## Be2SnGeAs4 [I-4], point defect Al_Ge, in the growth that favours it most
r²SCAN with HSE06 band edges results
formation energy with Fermi level in mid gap: -0.28 eV

## 4H-SiC [P63mc], point defect Ni_C, site 2a at 0 0 0.19
HSE results
zero phonon line (hole capture at charge +1): 1.65 eV
relaxation energy (hole capture at charge +1): 0.72 eV
mean phonon energy (hole capture at charge +1): 53 meV
classical barrier to nonradiative capture (hole capture at charge +1): 0.30 eV
emission peak if radiative (hole capture at charge +1): 0.93 eV
emission width at 300 K (hole capture at charge +1): 0.52 eV

## CdMoTeO6 [P-421m], point defect H_i
r²SCAN+rVV10 with HSE06 band edges results
transition level above valence band (+1/0): 3.06 eV
transition level below conduction band (+1/0): 1.27 eV
transition level above valence band (0/-1): 4.32 eV
transition level below conduction band (0/-1): 0.01 eV

## α-Al2O3, nearest-neighbor C_O–Zr_Al pair
PBE0 results
remark: C_O–Zr_Al(+5) may not be converged; the host may rearrange around C_O–Zr_Al(+5); C_O(+4) may not be converged
binding energy (positive if they attract) (C_O(+4) + Zr_Al(+1) → C_O–Zr_Al(+5)): -1.25 eV

## chalcopyrite CuAlS2 [I-42d], Mg on Al's site, in the growth that favours it most
r²SCAN with HSE06 band edges results
formation energy with Fermi level in mid gap: -0.23 eV

## OsSbSe [P21/c], point defect N_Se, in the growth that favours it most
r²SCAN with HSE06 band edges results
remark: further charges may be stable
formation energy with Fermi level in mid gap: 3.74 eV

## InAl2P3 [Cc], P vacancy, site 4a at 0.14 0.09 0.39, in the growth that favours it most
r²SCAN with HSE06 band edges results
formation energy with Fermi level in mid gap: 2.55 eV

## (001)-oriented Ag2TeO4 surface [C2/c], terminated by a half layer of Ag, with O beneath
r²SCAN results
outer atoms move out from slab middle (Ag): -0.37 Å